1. amorphous In-Ga-Zn oxide (In:Ga:Zn = 2:1:3), O atom (bonded to 2 In and 1 Ga; 3.10 Å from the defect) at an O vacancy (charge 0; the missing O was bonded to 2 In, 1 Ga and 1 Zn; nearest metals In at 1.9 Å, In at 2.2 Å, Ga at 2.4 Å, Zn at 3.0 Å and Zn at 3.4 Å): LAK on r²SCAN geometries (remark: such values missed their lab check; a learned potential made the glass; includes a lasting rearrangement of the glass) C_Q(¹⁷O) 4.60 MHz
2. clean W(110) surface, MoCl5 adsorbed on a full inhibitor layer of (dimethylamino)dimethyl(octyl)silane (bound by SiMe2(nOct)(NMe2) → SiC11H26N* + CH3*; 1.3 per nm²), slab cell with a surface area of 1.48 nm²: r²SCAN+rVV10 (remark: the inhibitors move aside, over an unknown barrier) shortest chlorine–tungsten distance, from the molecule to the surface 2.51 Å, shortest molybdenum–tungsten distance, from the molecule to the surface 2.52 Å, z-position of the precursor Mo relative to the top heavy atom of the undisturbed layer -5.1 Å, Q_Bader(adsorbate) -1.98 e
3. amorphous InGaZnO4 of low density (4.75 g/cm³), 24 In atoms, defect-free, quenched sample 1: r2SCAN (remark: such values missed their lab check, which had only other elements; a learned potential made the glass) average absolute nuclear quadrupole coupling constant C_Q of ¹¹⁵In across all sites 266 MHz, average absolute nuclear quadrupole coupling constant (C_Q) of ¹¹⁵In for the 18 sites with 5-fold oxygen coordination 267 MHz, average absolute nuclear quadrupole coupling constant (C_Q) of ¹¹⁵In for the 4 sites with 6-fold oxygen coordination 237 MHz
4. a stack of α-In2Se3-type In2S3 (fourfold side down), α-In2Se3-type In2S3 (fourfold side up) and α-In2Se3-type In2S3 (fourfold side up) (bottom to top) in AbBcA BaCcB CbAaC stacking, sites lettered from the bottom, anions in capitals: HSE06 on r²SCAN+rVV10 geometries (remark: not checked against measurements) calculated energy gap 0.34 eV
5. slab model of the monoclinic HfO2 (100) surface (P21/c, free-standing, 7 cation layers), unpassivated: r²SCAN+rVV10 (remark: not checked against measurements) layer-resolved ECoN, cation layer 7 from the higher-E_vac surface 4.8
6. ordered Hf0.5Zr0.5O2 [Pc, #7], Al incorporated on the Hf sublattice paired with an O vacancy, polar orthorhombic phase, Hf and Zr in alternate (001) planes, charge 0, spin 1/2, on the O site with 2 Hf and 2 Zr at a mean 2.19 Å, about C1 symmetry, nucleus: Zr with 6 O at 2.04 to 2.28 Å, 3.45 Å from the atom with the most spin: PBEsol on HSE06 geometries (remark: hardly checked against measurements for such a metal; much of the isotropic part may be the PAW potential's error; the isotropic part is numerically unsure by about 3 MHz; the orbital term is left out, and may be large; the isotropic part lacks core polarization) isotropic component of the ⁹¹Zr hyperfine tensor -7.74 MHz
7. the reaction Mo((CH3)3CN)(N(CH3)2)* → Mo(N(CH3)2)* + (CH3)3CN* on Si-terminated Mo5Si3(110): harmonic transition-state theory on rev-vdW-DF2 (remark: this method missed its lab check on barriers; a ligand is bound by another atom than usual; no saddle was found on the path) log10(k_1/s⁻¹), forward step, T = 200 °C 10.4, log10(k_1/s⁻¹), forward step, T = 300 °C 11.4, log10(k_1/s⁻¹), forward step, T = 400 °C 12.0
8. AlN(0001) with 3/4 ML NH2 and 1/4 ML NH3 on the top-layer Al atoms, MoOCl4 adsorbed, slab cell with a surface area of 1.00 nm²: transition-state theory on HSE06-D3(BJ)//r²SCAN+rVV10 (remark: not checked against measurements; an electron probably moves on adsorption; its electronic state is in doubt; the adsorbed molecule is an ion; the polar slab has an unscreened field) Arrhenius desorption activation energy of the intact molecule at 250 °C 0.63 eV, log10 of the rate coefficient for molecular desorption in s⁻¹ at 150 °C 9.1, log10 of the rate coefficient for molecular desorption in s⁻¹ at 250 °C 10.6, log10 of the rate coefficient for molecular desorption in s⁻¹ at 350 °C 11.5, log10 of the rate coefficient for molecular desorption in s⁻¹ at 450 °C 12.2
9. greenockite (CdS), Ag incorporated on the Cd sublattice, chemical potentials referenced to the elemental phases: HSE06 (remark: a lower state may be missing; not checked against measurements) defect formation energy with E_F halfway between the VBM and CBM 1.98 eV, thermodynamically stable charge state at E_F = E_VBM + E_g/2 -1 e, E_f(q = 0, E_F = E_VBM) 2.52 eV, E_f(q = -1, E_F = E_VBM) 3.09 eV
10. amorphous Si3N4 surface with 4.3 NH2 nm⁻² and 4.3 NH nm⁻², tricarbonyl(trimethylenemethane)ruthenium adsorbed on a full inhibitor layer of butyltrihydroxysilane (bound by Si(nBu)(OH)3 + NH2* → SiC4H11O3* + NH3; 3.4 per nm²), less one molecule per cell,, slab cell with a surface area of 1.16 nm²: transition-state theory on r²SCAN+rVV10 (remark: not checked against measurements; one patch of a glass that a learned potential made; the reference layer relaxed to a lower form; the slab has a lower form; with estimated vibrations) Arrhenius desorption activation energy of the intact molecule at 250 °C 0.62 eV, log10 of the pre-exponential for desorption of the adsorbed molecule without reaction, in s⁻¹, at 250 °C 17.6, log10 of the rate coefficient for molecular desorption in s⁻¹ at 150 °C 10.2, log10 of the rate coefficient for molecular desorption in s⁻¹ at 250 °C 11.6, log10 of the rate coefficient for molecular desorption in s⁻¹ at 350 °C 12.6
11. amorphous In-Ga oxide (In:Ga = 1:1), Ga atom (bonded to 5 O at 1.83 to 2.18 Å), defect-free, quenched sample 3: HSE06 on r²SCAN geometries (remark: such values missed their lab check; a learned potential made the glass) ⁷¹Ga quadrupole coupling constant (C_Q) 16.3 MHz
12. surface reaction CH3CHCHC_ads → CH2CHCHC_ads + H_ads on TiN(100), N/Ti termination: harmonic transition-state theory on rev-vdW-DF2 (remark: this method missed its lab check on barriers) log10(k_1/s⁻¹), forward step, T = 200 °C 1.1, log10(k_1/s⁻¹), forward step, T = 300 °C 3.0, log10(k_1/s⁻¹), forward step, T = 400 °C 4.4, log10 of the reverse rate constant in s⁻¹ at 300 °C, per site at unit coverages 7.8
13. amorphous indium gallium zinc oxide with an atomic ratio of In:Ga:Zn = 3:2:1, Ga atom (bonded to 5 O and 1 H; to 6 O without the defect; 1.98 Å from the defect) at an O vacancy holding one H (charge -1; as H on metal; the missing O was bonded to 3 In and 1 Ga; nearest metals Ga at 2.0 Å, In at 2.3 Å, In at 2.3 Å, In at 2.8 Å and Zn at 3.5 Å): r2SCAN (remark: such values missed their lab check; a learned potential made the glass; it may ionize in a larger cell; metals trap two of the electrons, and in HSE06 such forms are almost never as stable as charge +1; includes a lasting rearrangement of the glass; the sign means little, as η is near 1) ⁷¹Ga quadrupole coupling constant (C_Q) -11.8 MHz, asymmetry parameter of the nuclear quadrupole interaction 0.98
14. gas-phase reaction HCl + Si(OCH3)(OSiH3)3 → Si(OH)(OSiH3)3 + CH3Cl, second reactant: a molecular model of a methoxy group; surface modeled: silica: ωB97X-D3(BJ) length of the first reactant's hydrogen–chlorine bond undergoing reaction 1.28 Å, MBO(H–Cl) for the reacting bond in the first reactant 0.99, r(C-O) for the reacting bond of reactant 2 1.42 Å, C–O Mayer bond order in the second reactant (reacting bond) 0.87, Hirshfeld partial charge on the C atom of the second reactant -0.02 e
15. interstitial hydrogen in amorphous indium gallium zinc oxide (In:Ga:Zn = 3:1:1), S5 (168-atom structural model): HISS + transition-state theory with r²SCAN prefactors (remark: a learned potential made the glass; the activation energy is too high, to judge by measurements; the highest saddle's energy is only estimated) activation energy for defect diffusion (charge +1, 100–400 °C) 1.32 eV, log10 of the diffusion pre-exponential factor D_0 in cm²/s, charge state +1, 100 to 400 °C -0.8
16. interstitial chlorine in amorphous indium gallium zinc oxide (In:Ga:Zn = 2:1:2), at a site where it rests at charge -1 as a chloride ion, with Cl bonded to Zn at 2.62 Å, In at 2.62 Å, Zn at 2.83 Å, Zn at 2.83 Å, Fermi level at the conduction band minimum, against ½Cl2: HSE06 (relaxed in HSE06) (remark: a learned potential made the glass; not checked against measurements; one site in one model) formation energy in charge state -1 -0.08 eV
17. Ru(cyclo[CH2CHCHCHCHCH]) adsorbed on Ru(0001): rev-vdW-DF2 (remark: this method missed its lab check) formation energy referenced to solid Ru and gas-phase CH4 and H2 5.75 eV
18. Si-doped GaAs (F-43m, 3.4×10²⁰ cm⁻³, 1.56% of Ga sites substituted), periodically repeated neutral dopants, lattice constants fixed at the undoped r2SCAN values, no SOC: r2SCAN (remark: not checked against measurements) penetration of the Fermi level into the rigid conduction band of the undoped host filled with as many electrons 0.624 eV, DOS at the Fermi level in the rigid-band approximation (undoped host, same electron density) 2.4e+21 per eV per cm³
19. rutile-phase TiO2, (100) film strained 50% of the way to the lattice of RuO2, space group Pnn2, the ideal rutile cell's axes: PBEsol (remark: not checked against measurements; functionals disagree on how polar it is; undoped rutile TiO2 comes out much too soft) avg. Ti polar shift ∥ a 0.000 Å, average polar displacement of Ti along b 0.000 Å, mean Ti polar displacement ⟨u_c⟩ 0.114 Å
20. free-standing (111) slab of polar orthorhombic (Pca21) ZrO2 with 5 cation layers, polar axis along c, 3 H2O adsorbed on each surface per 46 Å² cell: LDA on r²SCAN+rVV10 geometries (remark: not checked against measurements; sensitive to the arrangement of H) vacuum level offset ΔE_vac (positive polar face minus negative polar face) -1.60 eV
21. the third transition state in the aqueous cleavage of the Ge-O bond of Ge(OH)2F-OSiH3 (a cluster model of SiGe's oxide) by water, 3 further explicit waters, in pure water, associative path; at this point: H transfer: ωB97M-V/SMD//B3LYP-D4 Wiberg bond order between the central Ge and the leaving O 0.45, IAO charge on the central Ge atom 1.77 e, leaving O atom charge (IAO) -0.89 e
22. an isolated pair of neutral Mn and Co atoms, lowest electronic state found, head-on collision, by centre-of-mass energy: scalar-relativistic Hartree-Fock (remark: not checked against measurements) minimum approach distance at an energy of 10 eV 1.581 Å, minimum approach distance at an energy of 30 eV 1.226 Å, minimum approach distance at an energy of 100 eV 0.922 Å, minimum approach distance at an energy of 300 eV 0.706 Å, minimum approach distance at an energy of 1000 eV 0.515 Å, minimum approach distance at an energy of 3000 eV 0.3601 Å
23. amorphous In-Ga-Zn oxide (In:Ga:Zn = 4:1:1), O atom (bonded to 3 In; to 4 In without the defect; 2.93 Å from the defect) at an O vacancy holding one H (charge +1; as H on metal; the missing O was bonded to 2 In and 1 Ga; nearest metals In at 2.0 Å, In at 2.2 Å, Ga at 2.9 Å, In at 3.3 Å and In at 3.9 Å): HSE06 on r²SCAN geometries (remark: such values missed their lab check; a learned potential made the glass; includes a lasting rearrangement of the glass) C_Q(¹⁷O) 4.07 MHz
24. gaseous ZrCl3(NC4H8), name: trichloro(pyrrolidino)zirconium: ωB97M-V//ωB97X-D3(BJ) N 2p contribution to the orbital from which the electron is removed in vertical ionisation 62 %, H 1s contribution to the orbital from which the electron is removed in vertical ionisation 11 %, Zr 4d contribution to the orbital from which the electron is removed in vertical ionisation 10 %, Cl 3p contribution to the orbital from which the electron is removed in vertical ionisation 8 %, C 2p contribution to the orbital from which the electron is removed in vertical ionisation 7 %, r_rms of the orbital vacated on vertical ionisation 1.7 Å